Simulation summary

EuMn₄Al₈ (space group I4/mmm, no. 139)
functional: r²SCAN
magnetization M: 0.36 μB/atom

Ba₆RhAs₂Cl₃ (space group C2/m, no. 12)
functional: r2SCAN+rVV10 shifted to the HSE06 gap
n(0): 2.61
optical permittivity ε_opt: 6.79
refractive index n (λ = 589 nm): 3.74
Δn(λ → ∞): 0.112
birefringence Δn at 589 nm: 0.733
threshold energy for direct absorption of 1 per micrometer: 2.05 eV

Ca2Ru2Zn15 (space group R-3m), 99Ru Mössbauer spectrum
functional: r²SCAN
Ru Mössbauer isomer shift with respect to ruthenium metal: -0.49 mm/s
eQV_zz(Ru): 0.81 mm/s
Vzz at the Ru nucleus: 10.5 ×10²¹ V/m²
electric field gradient asymmetry η at the ruthenium nucleus: 0.01

Hf₃Al₃N (space group Fd3̄m, no. 227)
functional: r²SCAN
unscreened plasma energy of the conduction electrons: 2.64 eV
energy of the lowest plasmon mode: 17.48 eV
solar absorptance at zero transmittance: 45 %
luminous transmittance of a 10 nm thick film: 27 %
interband ε2 averaged over 800–2500 nm: 41

Rb₄Fe₂S₅ (space group P1̄, no. 2)
functional: r2SCAN+rVV10
bulk elastic modulus: 21 GPa

CaCd₂IrO₆ (space group P2₁/c, no. 14)
functional: r²SCAN
avg. Bader vol. (Ca): 11.2 Å3
avg. Bader vol. (Cd): 14.7 Å3
avg. Bader vol. (Ir): 10.4 Å3
avg. Bader vol. (O): 12.5 Å3

Ca₂Ir₄ZnSi₃ (space group P4̄m2, no. 115)
functional: r²SCAN
Ca 3d PDOS at EF (states/eV/Ca atom): 0.22
Ir 5d PDOS at EF (states/eV/Ir atom): 0.29
Zn 3d PDOS at EF (states/eV/Zn atom): 0.014
Si 3p PDOS at EF (states/eV/Si atom): 0.27

Mn₂OF₃ (space group Pnma, no. 62)
functional: r2SCAN+U
first-neighbor distance r(Mn–O): 1.87 Å
first-neighbor distance r(Mn–F): 1.99 Å

V(NH₃)₃F₃ (space group P2₁/c, no. 14)
functional: HSE06
largest sphere-integrated V moment magnitude: 1.50 Bohr magnetons

YRhPtSi₂ (space group I4̄m2, no. 119)
functional: HSE06
computed band-gap energy: 0.00 eV

YZr₃ (space group Cmcm, no. 63)
functional: r²SCAN
bulk elastic modulus: 78 GPa

Cr₂CoPd₉ (space group P4/mmm, no. 123)
functional: r²SCAN
magnetization M: 0.00 μB/atom

YbOs₂P₂ (space group I4/mmm, no. 139)
functional: r²SCAN
normalized first moment of the occupied P 3p projected density of states about EF: -5.97 eV

Mg₃Hf₂Ni₂ (space group Cmmm, no. 65)
functional: r²SCAN
hyperbolic window width: 0.00 eV
interband ε2 averaged over 800–2500 nm: 43

Au₂TiGa (space group Fm3̄m, no. 225)
functional: r²SCAN
remark: elastically unstable
elastic constant C11: 147 GPa
elastic constant C12: 151 GPa
elastic constant C44: 53.4 GPa

MnNi₁₄Ir (space group Amm2, no. 38)
functional: r²SCAN
avg. Bader vol. (Mn): 9.5 Å3
avg. Bader vol. (Ni): 10.8 Å3
avg. Bader vol. (Ir): 16.1 Å3

ScRu₂Ge₂ (space group I4/mmm, no. 139)
functional: r²SCAN
Ge 4p electron count per atom (filled states): 2.9
normalized first moment of the occupied Ge 4p projected density of states about EF: -3.68 eV

VMnNi₂ (space group I4/mmm, no. 139)
functional: r²SCAN
remark: metallic, and in good metals electrons carry most of the heat
B/G ratio: 1.90
speed of sound (longitudinal): 6.06 km s⁻¹
transverse sound velocity: 3.37 km s⁻¹
mean sound velocity vm: 3.75 km s⁻¹
Debye characteristic temperature: 491 K
κL,min: 1.4 W m-1 K-1

Na2NpGeO6 (space group P42/m)
functional: r2SCAN+U
⟨q_Bader⟩(Na): 0.90 e
⟨q_Bader⟩(Np): 2.90 e
⟨q_Bader⟩(Ge): 2.43 e
⟨q_Bader⟩(O): -1.19 e

NaTi₂V₃O₁₂ (space group R3̄c, no. 167)
functional: r²SCAN
electron effective mass in the ab plane: 2.0 m_e
me*[001]: 2.0 m_e

PbHgS₂ (space group R3̄m, no. 166)
functional: r2SCAN+rVV10
E_above_hull: 135 meV/atom
cohesive energy of the solid: 2.82 eV atom⁻¹
ρ: 6.12 g/cm^3
formation enthalpy with spin-orbit coupling: -0.265 eV atom⁻¹

NbMoPt14 (space group P4/mmm)
functional: r²SCAN
volume-normalized absorption cross section of a small nanosphere in water (400–700 nm): 9.3 μm²/μm³
volume-normalized absorption cross section of a small nanosphere in water (700–1350 nm): 2.2 μm²/μm³

SrMoF₆ (space group P1̄, no. 2)
functional: r2SCAN+U
magnetization M: 0.00 μB/atom

Ba₃Cu₂Sn₄ (space group C2/m, no. 12)
functional: r²SCAN
elastic constant C46: 0.5 GPa